formula & case & method & remark & shortest distance from the molecule's Hf to an inhibitor's H [Å] & height of the precursor's Hf above the undisturbed layer's top heavy atom [Å] & net Bader charge of the adsorbed molecule [e] \\
\hline
bare Cu(111) & (cyclopentadienyl)tris(dimethylamido)hafnium adsorbed on a full inhibitor layer of 2,2,6,6-tetramethyl-3,5-heptanedione (enol) (bound by Hthd → C11H19O2* + ½ H2; 1.3 per nm²), 1.48 nm² cell & r2SCAN+rVV10 & the inhibitors move aside, over an unknown barrier & 3.07 & 0.7 & -0.01 \\
bare Ru(0001) & (cyclopentadienyl)tris(dimethylamido)hafnium adsorbed on a full inhibitor layer of 3-hexyne (bound by hexyne → C6H9* + ½ H2; 3.2 per nm²), 1.57 nm² cell & r2SCAN+rVV10 & - & 3.17 & 3.1 & 0.01 \\
bare W(110) & tetraisopropoxohafnium adsorbed on a full inhibitor layer of (dimethylamino)trimethylsilane (bound by SiMe3(NMe2) → SiC5H14N* + ½ H2; 2.0 per nm²), 1.48 nm² cell & r2SCAN+rVV10 & - & 3.41 & 2.4 & -0.02 \\
bare Co(0001) & HfCl4 adsorbed on a full inhibitor layer of ethanol (bound by EtOH → C2H5O* + ½ H2; 5.4 per nm²), less one molecule per cell,, 1.47 nm² cell & r2SCAN+rVV10 & it binds more strongly between the inhibitors; the reference layer relaxed to a lower form & 2.93 & 3.0 & -0.01 \\
amorphous InGaZnO$_4$ with 6.9×10¹⁴ OH/cm² & tetrakis(dimethylamido)hafnium adsorbed on a full inhibitor layer of butanethiol (bound by BuSH + OH* → C4H9S* + H2O; 5.2 per nm²), less one molecule per cell,, 1.16 nm² supercell & r2SCAN+rVV10 & one patch of a glass that a learned potential made; the slab has a lower form & 3.17 & 1.6 & 0.02 \\
amorphous HfO$_2$ with 6.7×10¹⁴ OH/cm² & tetrakis(tert-butoxo)hafnium adsorbed on a full inhibitor layer of butylphosphonic acid (bound by BuPO3H2 + OH* → PC4H10O3* + H2O; 3.3 per nm²), 1.19 nm² supercell & r2SCAN+rVV10 & crowded by its periodic images; one patch of a glass that a learned potential made & 3.31 & 2.8 & 0.02 \\
bare Mo(110) & tetrakis(dimethylamido)hafnium adsorbed on a full inhibitor layer of trimethoxy(propyl)silane (bound by Si(nPr)(OMe)3 → SiC5H13O2* + CH2O* + ½ H2; 2.0 per nm²), 1.54 nm² cell & r2SCAN+rVV10 & - & 2.91 & 2.0 & 0.02 \\
amorphous SiO$_2$ with 4.1×10¹⁴ OH/cm² & (cyclopentadienyl)trimethoxohafnium adsorbed on a full inhibitor layer of (dimethylamino)trimethylsilane (bound by SiMe3(NMe2) + H* → SiC3H9* + C2H7N; 2.8 per nm²), 1.45 nm² supercell & r2SCAN+rVV10 & one patch of a glass that a learned potential made; the slab has a lower form & 3.30 & 1.0 & -0.01 \\
OH-covered wurtzite CoO(0001) (5.7 bridging OH/nm²) as a model for the native oxide on Co & tetrakis(dimethylamido)hafnium adsorbed on a full inhibitor layer of acetylacetone (enol) (bound by Hacac + OH* → C5H7O2* + H2O; 2.8 per nm²), 1.40 nm² supercell & r2SCAN+rVV10 & - & 3.11 & 2.9 & 0.01 \\
pristine TiN(100) & tetrakis(dimethylamido)hafnium adsorbed on a full inhibitor layer of ethanol (bound by EtOH → C2H5O* + ½ H2; 6.7 per nm²), less one molecule per cell,, 1.78 nm² supercell & r2SCAN+rVV10 & - & 3.12 & 3.0 & 0.02 \\